compound & method & remark & adatom adsorption energy, E$_{ads}$ = E(slab+atom) − E(slab) − E(atom) [eV] \\
\hline
one adsorbed F atom on the bare (110) surface of RuO$_2$ & rev-vdW-DF2 & not checked against measurements & -4.198 \\
Hf/Re(0001) (single adatom) & r²SCAN+rVV10 & this method missed its lab check on metal adatoms & -6.878 \\
single P adatom on a MoTe$_2$ monolayer & HSE06+D3(BJ)//r²SCAN+rVV10 & not checked against measurements & -0.855 \\
isolated Ir adatom on Pt(111) under 3% biaxial compressive strain & DFT-PBEsol & the same calculation in r2SCAN+rVV10 missed its lab check on metal adatoms & -5.251 \\